Simulation summary

## low quartz (silicon dioxide), P on the O site, charge +1, spin 1, about C1 symmetry, nucleus: O with 2 Si at 1.59 to 1.62 Å, 3.09 Å from the atom with the most spin
HSE06 results
remark: the ground state is unsure
p-orbital spin population in the atom's PAW sphere: 0.028 electrons